## amorphous gallium-zinc oxide (1:5 Ga:Zn), Ga atom (with a share of the trapped electrons; neighbours O at 1.86, 1.90 and 1.92 Å; nearest metal Ga at 2.55 Å; 1.46 Å from the defect) at an O vacancy (charge 0; the missing O was bonded to 2 Ga and 1 Zn; nearest metals Ga at 1.5 Å, Ga at 1.5 Å, Zn at 2.1 Å, Zn at 3.0 Å and Zn at 3.4 Å)
HSE06 ΔSCF on r2SCAN geometries results
remark: not checked against measurements; a learned potential made the glass
XPS chemical shift ΔEb of the Ga 2p level relative to its mean in the defect-free film: -0.14 eV

## alpha-GaN, V_Ga-Sc_Ga associate, charge -2, spin 1/2, about C1 symmetry, nucleus: N with 4 Ga at 1.95 to 1.96 Å, 2.97 Å from the atom with the most spin, the lower in isotropic coupling's size of 2 such
DD-PBE0 on HSE06 geometries results
a_iso(¹⁴N): 4.43 MHz
¹⁴N anisotropic hyperfine constant b (A∥ = a + 2b): 2.19 MHz
¹⁴N quadrupole coupling constant e²qQ/h: 0.04 MHz
∫(ρ↑ − ρ↓) dV over the atom's Voronoi cell: 0.038 electrons

## α-AlF3(11-20), ligand transfer F* + AlCl(CH3)2 → Cl* + AlF(CH3)2, which hands Cl to a top Al atom (originally bonded to 5 F), simulation cell with a 1.39 nm² cross-section parallel to the surface
rev-vdW-DF2//r2SCAN+rVV10 results
remark: not checked against measurements
energy of the most strongly bound state found relative to the separated reactants: -2.06 eV
E(separated products) − E(most strongly bound state found): 2.10 eV

## gas-phase reaction of PtH(CH3)(cod) and BH3 yielding PtH2(cod) and BH2CH3, cod: 1,5-cyclooctadiene
PW6B95-D3(BJ)//ωB97X-D3(BJ) results
remark: not checked against measurements
ΔrH(298 K): -57.4 kJ/mol

## Sn substituting for Ga, with F added, near the a-HfO2/a-InGaZnO4 interface, 1.1 Å from interface 1 on the amorphous InGaZnO4 side
HISS results
remark: one site in one model; a lower state of another sort isn't counted; includes a wider rearrangement of the stack; not checked against measurements
fluorine binding energy (positive when bound, relative to the free atom) for a charge-conserving reaction at q = +1: 2.58 eV
E_bind of F (isolated-atom reference, positive = stable against loss of the atom), EF at the amorphous InGaZnO4 CBM: 4.27 eV

## amorphous multicomponent oxide with In, Ga and Zn cations in a mole ratio of 2:1:2, O atom (bonded to 2 In and 2 Ga; 3.86 Å from the defect) at interstitial H (charge +1; as a hydroxyl; nearest metals Ga at 2.4 Å, Zn at 2.4 Å, Ga at 2.9 Å, Zn at 3.0 Å and In at 3.3 Å)
LAK on r2SCAN geometries results
remark: such values missed their lab check; a learned potential made the glass
C_Q(¹⁷O): 1.75 MHz

## monoclinic ZrO2(010) between TiN(001) electrodes with 5.5 more O per nm², Ti atom (bonded to 5 N at 1.98 to 2.47 Å, 1 O at 2.02 Å and 1 F at 2.05 Å; bonded to the added F; 0.3 Å outside the electrode's outer plane) at interstitial F (2.1 Å into the monoclinic ZrO2(010) from the electrode's outer plane) in a stack
r2SCAN ΔSCF results
remark: atoms' shifts narrowly missed their lab check; one small model of the interface; includes a wider rearrangement of the stack
Ti 2p3/2 core-electron binding energy (CEBE) from the Fermi level, with one-line calibration to experiment: 456.24 eV
EB(Ti 2p) − mean EB(Ti 2p, defect-free electrode interior): 1.19 eV

## beta-Ga2O3, Zr_Ga-Li_Ga associate, charge 0, spin 1/2, on the Ga site with 4 O at a mean 1.84 Å and the Ga site with 6 O at a mean 2.00 Å, about C1 symmetry, nucleus: Ga with 4 O at 1.83 to 1.86 Å, 3.29 Å from the atom with the most spin
HSE06 results
⁶⁹Ga quadrupole coupling constant: 16.8 MHz
nuclear quadrupole coupling asymmetry η: 0.60
∫(ρ↑ − ρ↓) dV over the atom's Voronoi cell: -0.002 electrons
s-projected spin magnetization within the atom's PAW sphere: -0.001 electrons
local p-channel spin population (PAW-sphere projection): -0.002 electrons
d contribution to the site's PAW-sphere spin magnetisation: 0.001 electrons

## C_Si–H complex near the interface between SiO2 and the polar faces of 4H-SiC, 6.4 Å inside 4H-SiC from interface 2, SiO2/4H-SiC on the (000-1) C face
r2SCAN results
remark: one site in one model; the passivant doesn't stay bonded at the defect; not checked against measurements
H trapping energy relative to the H interstitial 7.0 Å into 4H-SiC (positive = bound), EF = EV of 4H-SiC: 1.52 eV
dissociation energy to interstitial H 7.0 Å inside the 4H-SiC, Fermi level at the middle of the 4H-SiC band gap: 1.69 eV

## interstitial H in the near-interface region of the Al2O3/As-terminated GaAs(001) system, 7.3 Å into the GaAs from interface 2, the lower As-terminated (001) face of GaAs against Al2O3, bonded to 1 As + 1 Ga at charge +1, bonded to 1 Ga at charge -1
HSE06 results
remark: one site in one model
net spin magnetic moment in charge state +1: 0.00 Bohr magnetons
d_min of the H atom (bond to As, q = +1): 1.531 Å
IAO partial charge on H (charge state +1): -0.04 e

## substitutional Sc on the Ta site 3.7 Å below the N-terminated ε-TaN(10-11) surface
RPBE on rescaled rev-vdW-DF2 geometries results
remark: the same calculation in rev-vdW-DF2 missed its lab check on pure metals
substitution energy E_sub (Sc on the Ta site, elemental solid reference states): -1.18 eV

## the gas-phase dissociative electron attachment e⁻ + BMe2(CH2SiMe3) → BMe2 + CH2SiMe3⁻
ωB97M-V//ωB97X-D3(BJ) results
remark: not checked against measurements
thermochemical threshold at 0 K: 3.70 eV

## V_N near the Si3N4/Si(111) interface, 3-coordinated site (all Si) in amorphous Si3N4, 5.4 Å away from interface 1
HSE06 results
remark: one site in one model; the defect moves or rebonds away from this site; this method missed its lab check
effective correlation energy U (negative for negative-U behavior), charge state 0: -1.49 eV

## rhombohedral Bi2Se3 (space group R-3m, #166), Pt_Bi center
r2SCAN+rVV10 results
dNN(Pt–Se) at q = +1: 2.54 Å
Δr(Pt) from the lattice site, q = +1: 0.33 Å
dNN(Pt–Se) at q = -1: 2.48 Å
Δr(Pt) from the lattice site, q = -1: 0.33 Å

## rutile GeO2 (space group P4_2/mnm, #136), Cd_Ge center, net magnetization 2 μB (q = 0), 1 μB (q = -1)
HSE06 + one-dimensional multiphonon theory results
remark: from an extrapolated curve; other routes probably dominate; such values missed their lab check badly, and real capture can be far faster
σp (direct multiphonon, 300 K, q = -1): 1.5e-21 cm²
σp (direct multiphonon, 150 K, q = -1): 3.2e-21 cm²
σp (direct multiphonon, 450 K, q = -1): 9.6e-22 cm²
nonradiative hole capture coefficient at 300 K, direct multiphonon emission, for a centre initially in charge state -1: 1.6e-14 cm³/s
activation energy of the hole capture cross section near 300 K for charge state -1: -0.03 eV

## a single Pt adatom on Co(0001) under 1.5% of biaxial compression
RPBE results
remark: the same calculation in r2SCAN+rVV10 missed its lab check on metal adatoms
Eb of the adatom relative to the free atom (negative = bound): -4.348 eV